Simulation summary

According to DFT (r2SCAN), BaPd2O3 in I4_1/amd, no. 141 has a mean net atomic charge of Ba from Bader analysis of 1.55 e, a mean net atomic charge of Pd from Bader analysis of 0.81 e and a mean net atomic charge of O from Bader analysis of -1.05 e. According to r2SCAN+rVV10, C3H10NBr in P21/m has a mean net atomic charge of C from Bader analysis of 0.24 e, a mean net atomic charge of H from Bader analysis of 0.11 e, a mean net atomic charge of N from Bader analysis of -1.10 e and a mean net atomic charge of Br from Bader analysis of -0.76 e. At the DFT (r2SCAN) level, bismuth sesquioxide in Fdd2, no. 43 shows a mean net atomic charge of Bi from Bader analysis of 1.87 e and a mean net atomic charge of O from Bader analysis of -1.25 e. At the DFT (r2SCAN) level, Cu3AuSn in P213 shows a mean net atomic charge of Cu from Bader analysis of 0.04 e, a mean net atomic charge of Au from Bader analysis of -0.64 e and a mean net atomic charge of Sn from Bader analysis of 0.53 e.